DFT results

uncovered (0001) face of cobalt, intact adsorbed MoOCl4, coverage 1.19 × 10¹⁴ cm⁻² | r²SCAN on r²SCAN+rVV10 geometries (remark: at best metastable, as a reacted form is lower) | work function (WF) of the surface with the adsorbed species: 5.46 eV